Calculated properties

With r2SCAN ΔSCF, we obtain for an O atom (bonded to 3 Hf at 2.02 to 2.16 Å; 2.7 Å from the defect's centre; 4.4 Å into the monoclinic HfO2(010) from the electrode's outer plane) at C on O's site (2.2 Å into the monoclinic HfO2(010) from the electrode's outer plane) in a stack of TiN(001)/m-HfO₂(010)/TiN(001) stack with 3.7 extra O atoms per nm² (remark: atoms' shifts narrowly missed their lab check; one small model of the interface) an O 1s CLS vs. the same atom with the defect absent of -0.38 eV. Calculations on the Al adatom on Al-terminated L12 Al3Sc(110) (unreconstructed surface, lowest-energy termination) with r2SCAN meta-GGA (remark: not checked against measurements) yield a Vineyard frequency prefactor, hop along [001] of 34 THz and a magnitude of the imaginary phonon frequency at the diffusion saddle point, along [001] of 2.7 THz. With HSE06-D3//r2SCAN+rVV10, we obtain for the TaCl₅/amorphous SiO₂ adsorption system, dried surface with strained, exposed silicon and 1.4 free OH per nm² (molecular adsorption, coverage 0.69 nm⁻²) (remark: the same calculation in r2SCAN+rVV10 missed its lab check; one small patch, and a learned potential made the glass; the surface is metastable, as it has a lower form; at best metastable, as a reacted form is lower in r2SCAN+rVV10; a bond of the surface opens) an adsorption energy, negative when adsorption is favourable of -1.43 eV. Calculations on NF₃ on p(2×2)-O/Ir(111), 0.25 ML O in fcc hollows (coverage 0.98 per nm², reacted: split into NO (with O from the surface, unbound) and 3 × F (on Ir), 3 F-N bonds opened) with rev-vdW-DF2 (remark: not checked against measurements; other products may be lower) yield an adsorption energy of the reacted state relative to the gas-phase molecule (negative if exothermic) of -3.41 eV. Calculations on the reaction RuCp2 → C10H9Ru* + H* (by C-H scission; RuCp2 = bis(cyclopentadienyl)ruthenium) at a full inhibitor layer of aniline (bound by aniline → C6H6N* + ½ H2; 1.9 per nm²) on pristine Ru(0001) (1.57 nm² periodic slab, gas held at 10 Pa) with transition-state theory on r2SCAN+rVV10 (remark: not checked against measurements; with estimated vibrations) yield an Arrhenius activation energy at 250 °C, relative to the adsorbed state of 0.18 eV, a log10 of the frequency factor for reaction of the adsorbed molecule in s⁻¹ at 250 °C of 12.1, a log10 of the forward rate constant from the adsorbed state (s⁻¹) at 250 °C of 10.3, a common logarithm of the rate coefficient for the reverse process (per second) at 250 °C of 5.3 and a log10 of the reaction probability at 250 °C of 0.0. With r2SCAN+rVV10, we obtain for wurtzite-structure Al₀.₆₇Sc₀.₃₃N containing 4.17 at.% magnesium and 4.17 at.% hafnium relative to total cations (σ = 0, monodomain, single SQS configuration, Al₂₈Sc₁₆Hf₂Mg₂N₄₈) (remark: not checked against measurements) an e33 piezoelectric coefficient of 2.72 C/m², an e31 piezoelectric coefficient of -0.75 C/m², an e15 piezoelectric coefficient of -0.23 C/m² and an effective e31 of a clamped film of -2.72 C/m². Calculations on the B_Si–V_N complex in β-Si₃N₄ (charge 0, on the N site with 3 Si at 1.73 Å, atom: N with 1 B at 1.47 Å and 2 Si at 1.76 Å, 1.5 Å from the defect) with HSE06 ΔSCF on r2SCAN geometries (remark: such values missed their lab check) yield a N 1s core-level shift relative to the same site in the perfect crystal of 0.26 eV and a N 1s BE shift referenced to the mean over N sites in the pristine host of 0.36 eV. With B2GP-PLYP-D3(BJ)//ωB97X-D3(BJ), we obtain for the electron-induced ion-pair dissociation of gaseous TiF₄(PH₃) into PH₃⁺ and TiF₄⁻ (remark: not checked against measurements) a thermochemical threshold at 0 K of 8.32 eV. With ωB97M-V/C-PCM//B3LYP-D4 with no outer waters and a literature proton hydration energy, we obtain for the proton dissociation step [Fe(C₄H₅O₆)(H₂O)₄]^2+ <=> [Fe(C₄H₄O₆)(H₂O)₄]^+ + H^+ in water (ligand, in any protonation state: L-tartrate) (remark: the same calculation in ωB97M-V/SMD missed its lab check) a dissociation constant (pKa, 25 °C) of -13.7. With HSE06 on r2SCAN+rVV10 geometries, we obtain for a free-standing HfO₂ slab (parent phase: tetragonal P42/nmc, orientation: (101), cation layers: 2) (top and bottom surfaces each with 4 H₂O added per 45 Å², Miller indices of the 3.6 × 3.6 × 5.2 Å cell) (remark: not checked against measurements; it may have no barrier to the lower form; sensitive to the arrangement of H; only metastable) an abs(E_vac(top face) − E_vac(bottom face)) of 0.00 eV and an IP − IP_bare (each from the bulk valence band edge and averaged over both faces) of -1.81 eV. With unimolecular rate theory on r2SCAN-D4//PBE0-D3(BJ), we obtain for gaseous AlH2(Me-amd) (10 Pa in 100 Pa of N2, Me-amd: N,N'-dimethylacetamidinate) (remark: the same calculation in ωB97M-V missed its lab check on main-group rates) a log10 k_uni (k_uni in s⁻¹, summed over all one-step decomposition channels) at 100 °C of -16.3, a log10 k_uni (k_uni in s⁻¹, summed over all one-step decomposition channels) at 200 °C of -10.4, a log10 k_uni (k_uni in s⁻¹, summed over all one-step decomposition channels) at 300 °C of -6.5, a log10 k_uni (k_uni in s⁻¹, summed over all one-step decomposition channels) at 400 °C of -3.7 and a temperature for a total one-step unimolecular decomposition rate of 0.01 s⁻¹ of 475 °C. Calculations on the gas-phase dissociative ionization e⁻ + In(iPr)2 → In(iPr) + iPr⁺ + 2 e⁻ with B2GP-PLYP-D3(BJ)//ωB97X-D3(BJ) (remark: not checked against measurements) yield a thermochemical threshold at 0 K of 8.04 eV. Calculations on the gas-phase dissociative electron attachment e⁻ + LaCl2(NHMe) → LaCl(NHMe)⁻ + Cl with ωB97M-V//ωB97X-D3(BJ) (remark: not checked against measurements) yield a thermochemical threshold at 0 K of 4.58 eV. Calculations on the first transition state in the aqueous cleavage of the Si-O bond of Si(OSiH3)(OH)2-OSiH3 (a cluster model of SiO2) by OH⁻ with N(CH3)4⁺ (3 further explicit waters, etchant at 1 mol/L, its parts already together, associative path; at this point: Si-O forms and H transfer) with B3LYP-D4/C-PCM yield a Si-O bond distance (bond to the leaving group) of 1.644 Å, a magnitude of the imaginary wavenumber of 176 cm⁻¹, a length of the partially formed Si-O bond of 2.416 Å and a ∠(forming bond, bond to LG) of 83 deg. With DD-r2SCAN, we obtain for the As_Si–Fᵢ complex in 4H-SiC in P6₃mc, hexagonal (global-minimum configuration found for each charge state) (remark: the pair may not be bound; not checked against measurements) a (0/2+) transition level above the valence band of 0.59 eV, a pressure dependence of the (+2/0) level above EV, d(ET − EV)/dP of -5 meV/GPa and a pressure coefficient of the depth of the (+2/0) charge transition level below the conduction band edge of 8 meV/GPa. Calculations on Y- and Nb-codoped o-ZrO₂ (Pca2₁), Y at 6.25% and Nb at 6.25% of the cation sublattice (biaxially strained (-2%) (001) film, single Zr₂₈Y₂Nb₂O₆₄ SQS, coherent polarization reversal by exchange of the polar and nonpolar spacer layers) with r2SCAN meta-GGA (remark: not checked against measurements) yield a ferroelectric switching energy barrier of 37.4 meV per formula unit, a total energy change on polarization reversal with the dopant configuration frozen of -1.5 meV per formula unit and a half the switched polarization along c of 58.6 μC/cm2. With HSE06+rVV10 on r2SCAN+rVV10 geometries, we obtain for one Cu atom on free-standing monolayer 1H-MoS2 with Nb in place of one Mo (remark: not checked against measurements) a through-sheet diffusion barrier from where the atom lands of 5.03 eV. With HSE06 hybrid DFT, we obtain for the W_In–Oᵢ complex in ZnGaInO₄ in P2/m, monoclinic (cation-ordered structure, lowest-energy configuration for each charge state) (remark: not checked against measurements) a (+/3+) transition level above the valence band of 1.48 eV, a pressure dependence of the (+3/+1) level above EV, d(ET − EV)/dP of -21 meV/GPa and a pressure coefficient of the depth of the (+3/+1) charge transition level below the conduction band edge of 44 meV/GPa. With ωB97M-V//ωB97X-D3(BJ), we obtain for the gas-phase electron-impact dissociative ionization MoCl₆ + e⁻ → Cl⁺ + MoCl₅ + 2e⁻ (remark: not checked against measurements; far from the other functionals) a thermochemical threshold at 0 K of 13.91 eV. With PBE0-D3(BJ)/SMD//B3LYP-D4 with 12 explicit outer waters, we obtain for the formation of [NbO(NO₃)(OH)₂(H₂O)₂] from [NbO(OH)₃(H₂O)₂], NO₃⁻ and H⁺ in aqueous solution with release of H₂O (ligand, in any protonation state: nitrate) (remark: not checked against measurements, and ωB97M-V/SMD's mean absolute error on binding constants is 1.8 log units) a base-10 logarithm of the equilibrium constant at 25 °C of 2.6. Calculations on AlCl₃ on the clean wurtzite ZnO(10-10) surface (molecular adsorption, coverage 0.75 nm⁻²) with ωB97M-V//r2SCAN+rVV10 (remark: not checked against measurements; counts from the monomer, though the vapour can be largely dimers) yield an adsorption energy, negative when adsorption is favourable of -3.87 eV. Calculations on a two-atom system of uncharged He and Cu in free space (lowest state found, referenced to the free atoms) with scalar-relativistic ωB97M-V (remark: not checked against measurements) yield a potential energy of interaction with the atoms 0.05 Å apart of 11416.4 eV, a potential energy of interaction with the atoms 0.07 Å apart of 7174.8 eV, a potential energy of interaction with the atoms 0.1 Å apart of 4216.3 eV, a potential energy of interaction with the atoms 0.125 Å apart of 2954.9 eV, a potential energy of interaction with the atoms 0.15 Å apart of 2168.8 eV and a potential energy of interaction with the atoms 0.2 Å apart of 1258.9 eV. Calculations on the H-transfer step from adsorbed CHNH₂ to the Rh(111) surface, CHNH₂* → CHNH* + H* with harmonic transition-state theory on RPBE//rev-vdW-DF2 yield a log10 of the rate constant of the forward reaction in s⁻¹ at 200 °C of 4.3, a log10 of the rate constant of the forward reaction in s⁻¹ at 300 °C of 5.9, a log10 of the rate constant of the forward reaction in s⁻¹ at 400 °C of 7.1 and a log10 of the site-normalized backward rate constant in s⁻¹ at unit coverages, 300 °C of 4.5. With HSE06 on r2SCAN geometries, we obtain for He_i at the I1 fault lying in the (0001) plane in InN in P6₃mc, hexagonal (net charge 0 e) (remark: not checked against measurements) a segregation energy for the most stable site in the planar fault, with negative values meaning binding of 0.372 eV and a ΔE_seg (most favorable site near the fault, negative = segregation favored) of -0.001 eV. Calculations on the Cr_Al defect in alpha-Al₂O₃ in R-3c, rhombohedral (N↑ − N↓ equivalent to 2 μB at q = +1 and 3 μB at q = 0) with HSE06 hybrid DFT yield a (0/+) donor level above the valence band of 1.49 eV and a (0/+) donor level below the conduction band of 6.62 eV. With r2SCAN+rVV10//rev-vdW-DF2, we obtain for SiF3CH3 adsorbed on Si-terminated PtSi(011) (axes b < a < c) (remark: the same calculation in rev-vdW-DF2 missed its lab check) a surface binding energy of the adsorbate, Eb (negative if bound) of -0.34 eV and a ΔE_form (ref. CH₄(g), SiH₄(g), HF(g), H₂(g)) of -4.46 eV. Calculations on the Sc_Ga–Hᵢ complex in hexagonal GaN (charge -1, Cs symmetry, local vibrational mode: the 3rd highest of 4) with HSE06 at r2SCAN's lattice yield a wave number within the harmonic approximation of 1194 cm⁻¹. Calculations on gaseous Fe(CO)3(SMe2) (name: tricarbonyl(dimethyl sulfide)iron) with ωB97X-D3(BJ) (remark: a ground state's spin is unsure) yield a zero-point energy EZP of 2.774 eV. With PBE0-D3(BJ)//ωB97X-D3(BJ), we obtain for the gas-phase dissociative ionization e⁻ + iPrCpH → iPrCp + H⁺ + 2 e⁻ (parent molecule: 1-isopropylcyclopentadiene) a thermochemical threshold at 0 K of 16.91 eV. With ωB97M-V//ωB97X-D3(BJ), we obtain for the gas-phase fragmentation [Ir(NH₂)₂]⁺ → [Ir(NH₂)]⁺ + NH₂ (remark: not checked against measurements; a ground state's spin is unsure) a ΔE of dissociation at 0 K of 3.61 eV. With PW6B95-D3(BJ)//ωB97X-D3(BJ), we obtain for the gas-phase abstraction Ru(cymene)(chd) + H → Ru(cyclo[C(CH(CH2)(CH3))CHCHC(CH3)CHCH])(chd) + H2 (chd: 1,3-cyclohexadiene, cymene: p-cymene) (remark: the same calculation in ωB97M-V missed its lab check on transition metals' reaction enthalpies) a 298 K reaction enthalpy of -11.1 kJ mol⁻¹. Calculations on the reaction GaCl* + F* + SiCl4(g) → GaCl2* + SiFCl3(g) at a top Ga atom (originally bonded to 6 F) on GaF3(01-12) at its sixfold site (2.01 nm² cell) with rev-vdW-DF2//r2SCAN+rVV10 (remark: not checked against measurements; a state may be metastable) yield a ΔE_uptake of the ligand of -0.34 eV.